| Crystal | System | Method | Remark | Result |
|---|---|---|---|---|
| unsupported (011) nanosheet comprising 8 cationic layers of m-Hf0.5Zr0.5O2 (P21/c) | alternating Hf/Zr planes, optimized in-plane lattice constants, areas from the as-cut cell, no adsorbates | r2SCAN+rVV10 | not checked against measurements; the k-mesh can miss a band edge | electron affinity from the bulk CBM, averaged over both surfaces 2.17 eV |
| unsupported (-111) nanosheet comprising 5 cationic layers of m-HfO2 (P21/c) | 1 NH3 adsorbed on each surface per 44 Å² cell | r2SCAN+rVV10 | not checked against measurements; sensitive to the arrangement of H; the k-mesh can miss a band edge | electron affinity from the bulk CBM, averaged over both surfaces 1.13 eV |
| free-standing (011) slab of polar orthorhombic (Pca21) ZrO2 with 6 cation layers | polar c axis, 38 Å² surface cell with 3 H2O adsorbed per face and 1 H⁺ moved from the P+ face to the P− face | one-shot HSE06 on r2SCAN+rVV10 orbitals and geometries | not checked against measurements; sensitive to the arrangement of H; the k-mesh can miss a band edge | bulk-referenced electron affinity (positive polarization face) 1.61 eV; bulk-based EA of the negatively polarized surface 1.32 eV |